First-principles data

compound & space group & system & theory & remark & net spin on all the Hf atoms [electrons] & net spin on all the O atoms [electrons] \\
\hline
o-hafnium(IV) oxide & Pca21 & native oxygen interstitial, q = -1, S = 1/2, approximately C1 symmetry & HSE06 & this charge is never the stable one; the electron may be partly the host's own & -0.01 & 1.01 \\